crystal	symmetry	theory	result
hexagonal silicon disulfide (SiS$_2$)	P6$_3$22	r²SCAN+rVV10	orientationally averaged effective hole mass (harmonic average) 0.812 m₀
Rb2PdS2	Cmc21	hybrid DFT (HSE06)	computed band gap E$_g$ 2.34 eV